Task: estimate the SevenNet-0 (machine-learned potential) result for CrPt₂Ni₂ [C2/m] (in the WPt₂Ni₂ lattice) (remark: doubtful: it relaxed to a cell whose proportions differ from the given one's by over 8%; without LO-TO splitting).
Answer: top zone-centre optical mode 201 cm^-1

Q: What does r2SCAN+D3(BJ)+SOC give for Mo₂Si [I4/mcm]?
A: The atomic volume is 14.2 A^3/atom.

Task: estimate the PBEsol result for Sn₂PbSi [P3m1].
Answer: enthalpy of formation 0.23 eV atom⁻¹

Task: estimate the HSE06 result for LuScB₂O₆ [R3̄] ([0001] axis strained by +1%, remaining dimensions unchanged) (remark: without LO-TO splitting).
Answer: top zone-centre optical mode 1261 cm^-1